{"compound": "(101) surface of α-cristobalite SiO₂ bearing 2.4 trimethylsiloxy and 2.4 OH groups per square nanometer", "system": "C atom (in a molecule with no bond to the surface; bonded to 2 H, C and Zn; one of 2 alike) of intact adsorbed ZnEt2, coverage 0.61 per nm²", "method": "HSE06 ΔSCF on r²SCAN+rVV10 geometries", "remark": "not checked against measurements; one of several forms of this termination", "core-level binding-energy shift of C 1s with respect to C bonded to 2 H, C and Zn in ZnEt2 vapor [eV]": -1.26}
{"compound": "F/a-Al₂O₃ at 7.2 F atoms nm⁻²", "system": "C atom (bonded to 3 H and Pt; one of 3 alike) of intact adsorbed Pt(MeCp)Me3, coverage 0.90 per nm²", "method": "r²SCAN ΔSCF on r²SCAN+rVV10 geometries", "remark": "not checked against measurements; one small patch, and a learned potential made the glass; the surface is metastable, as it has a lower form", "core-level C 1s binding-energy shift (relative to C bonded to 3 H and Pt in gaseous Pt(MeCp)Me3) [eV]": 0.75, "initial-state part of the C 1s shift (relative to C bonded to 3 H and Pt in gaseous Pt(MeCp)Me3) [eV]": 1.44, "final-state (screening) part of the C 1s shift (relative to C bonded to 3 H and Pt in gaseous Pt(MeCp)Me3) [eV]": -0.69}
{"compound": "clean GaN(10-10) surface", "system": "C atom (bonded to H and 2 O, and to N of the surface) of intact adsorbed HCOOH, coverage 1.01 per nm²", "method": "r²SCAN ΔSCF on r²SCAN+rVV10 geometries", "remark": "not checked against measurements; at best metastable, as a reacted form is lower", "ΔBE(C 1s) vs. C bonded to H and 2 O in HCOOH(g) [eV]": -3.13, "C 1s CLS, initial-state component, relative to C bonded to H and 2 O in HCOOH(g) [eV]": -0.49, "final-state part of the C 1s XPS binding-energy shift relative to C bonded to H and 2 O in isolated HCOOH [eV]": -2.64}
{"compound": "amorphous InGaZnO₄ with 6.9 OH groups/nm²", "system": "C atom (in C2H6AlO; bonded to 3 H and C) of the adsorbed product of the step O-AlEt2* + H2O → O-AlEt(OH)* + C2H6 (earlier: AlEt3 monomer binds at O-H and loses Et as C2H6), coverage 0.86 per nm²", "method": "HSE06 ΔSCF on r²SCAN+rVV10 geometries", "remark": "not checked against measurements; one small patch, and a learned potential made the glass; the surface is metastable, as it has a lower form; the product may have lower forms", "shift in carbon 1s binding energy from that of carbon bonded to 3 H and one C in the gas-phase AlEt3 monomer [eV]": -1.17}
{"compound": "clean Ir(111) surface", "system": "C atom (in C6H14NSi; bonded to 3 H and C; one of 4 alike) of reacted SiH3(NiPr2) (split into C6H14NSi (on Ir) and 3 × H (on Ir)), coverage 0.98 per nm²", "method": "RPBE ΔSCF on r²SCAN+rVV10 geometries", "remark": "not checked against measurements; other products may be lower; the hole is probably overscreened in this small cell; a charge-transfer final state, so the main line may lie higher", "work-function-corrected C 1s BE shift (adsorbate-free surface Φ added) relative to C bonded to 3 H and C in gas-phase SiH₃(NiPr₂) [eV]": -0.18}
{"compound": "4H-SiC", "space_group": "P63mc", "system": "Al on Si's site next to interstitial F, 4H polytype, charge 0, on the Si site with 4 C at 1.88 to 1.89 Å, atom: C with 1 F at 1.46 Å and 3 Si at 1.86 to 1.88 Å, 1.5 Å from the defect", "method": "HSE06 ΔSCF on r²SCAN geometries", "remark": "such values missed their lab check", "C 1s core-level shift relative to the same site in the perfect crystal [eV]": 2.22, "C 1s XPS chemical shift vs. the mean of all carbon sites in the defect-free crystal [eV]": 2.24}
{"compound": "fluorinated monoclinic HfO2(-111), with 18.3 F per nm²", "system": "C atom (bonded to 3 H and C) of intact adsorbed BuSH, coverage 0.76 per nm²", "method": "r²SCAN ΔSCF on r²SCAN+rVV10 geometries", "remark": "not checked against measurements; the surface is metastable, as it has a lower form; a bond of the surface opens", "core-level C 1s binding-energy shift (relative to C bonded to 3 H and C in gaseous BuSH) [eV]": -0.31, "initial-state part of the C 1s shift (relative to C bonded to 3 H and C in gaseous BuSH) [eV]": 0.54, "final-state (screening) part of the C 1s shift (relative to C bonded to 3 H and C in gaseous BuSH) [eV]": -0.85}
{"compound": "AlN(10-10) with one OH on each surface Al atom and one H on each surface N atom", "system": "C atom (in C8H25HfN4; bonded to 3 H and N; one of 8 alike) of reacted Hf(NMe2)4 (split into C6H18HfN3 (on O) and C2H7N (with H from the slab, with no bond to the surface)), coverage 1.08 per nm²", "method": "HSE06 ΔSCF on r²SCAN+rVV10 geometries", "remark": "not checked against measurements; the surface is metastable, as it has a lower form; other products may be lower", "C 1s CLS referenced to C bonded to 3 H and N in free Hf(NMe2)4, average of 8 like atoms [eV]": -1.03}
{"compound": "hydroxylated bixbyite In2O3(111), with 3.4 bridging OH per nm²", "system": "C atom (in C2F3O2; bonded to 3 F and C) of the adsorbed product of the step OH* + CF3COOH → O2CCF3* + H2O, coverage 0.56 per nm²", "method": "PBEsol ΔSCF on r²SCAN+rVV10 geometries", "remark": "not checked against measurements; the product may have lower forms", "C 1s core-level shift with respect to C bound to 3 F and another C in gaseous CF₃COOH [eV]": -2.22}
{"compound": "clean c-TaN(100) with a distorted structure", "system": "C atom (bonded to 2 H, N and C; one of 4 alike) of intact adsorbed Hf(NEtMe)4, coverage 0.65 per nm²", "method": "PBEsol ΔSCF on r²SCAN+rVV10 geometries", "remark": "not checked against measurements; the thin slab distorts; the surface is metastable, as it has a lower form; the slab is probably too thin, so it may be 0.4 eV off; the hole is probably overscreened in this small cell", "core-level C 1s binding-energy shift (relative to C bonded to 2 H, N and C in gaseous Hf(NEtMe)4, after adding the adsorbate-free surface's work function) [eV]": -0.91}
{"compound": "clean monoclinic ZrO₂(-111) surface", "system": "C atom (in C3H7O; bonded to 3 H and C; one of 2 alike) of reacted Ti(OiPr)4 (split into C9H21O3Ti (on O and Zr) and C3H7O (on Zr)), coverage 0.56 per nm²", "method": "r²SCAN ΔSCF on r²SCAN+rVV10 geometries", "remark": "not checked against measurements; other products may be lower", "core-level C 1s binding-energy shift (relative to C bonded to 3 H and C in gaseous Ti(OiPr)4) [eV]": -0.70, "initial-state part of the C 1s shift (relative to C bonded to 3 H and C in gaseous Ti(OiPr)4) [eV]": 0.25, "final-state (screening) part of the C 1s shift (relative to C bonded to 3 H and C in gaseous Ti(OiPr)4) [eV]": -0.95}
{"compound": "clean Al(111) surface", "system": "C atom (in C5H5; bonded to H and 2 C; one of 4 alike) of the adsorbed product of the step RuCp2 → Ru(C5H5)* + C5H5*, coverage 0.91 per nm²", "method": "PBEsol ΔSCF on r²SCAN+rVV10 geometries", "remark": "not checked against measurements; the product may have lower forms", "C 1s CLS (reference: C bonded to H, 2 C and Ru in RuCp2 gas, adsorbate-free surface WF added) [eV]": -1.87}